PBE0 run on aluminum arsenite (R-3) finished: low-frequency dielectric constant = 5.6